Simulation summary

Formula	Space group	Case	Theory	Remark	Result
(001) fcc gold surface	-	12.4 Å thin film	r2SCAN meta-GGA	-	density of states N(E) averaged over approximately EF ± 0.2 eV 0.252 states/eV per atom
(110) chromium tetraboride surface	Immm	7.2 Å thin film	BLYP	doubtful	density of states N(E) averaged over approximately EF ± 0.2 eV 0.386 states/eV per atom
cobaltous iodide	P3̄m1	two-dimensional crystal, 2-layer slab	DFT-LDA	-	density of states N(E) averaged over approximately EF ± 0.2 eV 0.915 states/eV per atom; near-EF spin polarization 90.51 %; maximum spin magnetic moment on a single atom 0.844 μ_B
PtTe	R3̄m	two-dimensional crystal, 2-layer slab	PBE+SOC	-	density of states N(E) averaged over approximately EF ± 0.2 eV 0.476 states/eV per atom
elemental tantalum	-	slab cut parallel to the (110) plane, roughly 9 angstroms thick	DFT (PBE)	-	density of states N(E) averaged over approximately EF ± 0.2 eV 1.318 states/eV per atom
(001) FeB-type titanium monosilicide surface	-	9.9 Å thin film	DFT-LDA	-	density of states N(E) averaged over approximately EF ± 0.2 eV 0.829 states/eV per atom
ZrSnSe₄	P2/m	-	DFT-LDA	-	density of states N(E) averaged over approximately EF ± 0.2 eV 0.264 states/eV per atom
(110) ScTaMnCo surface	P4mm	8.6 Å thin film	r2SCAN meta-GGA	doubtful	density of states N(E) averaged over approximately EF ± 0.2 eV 0.977 states/eV per atom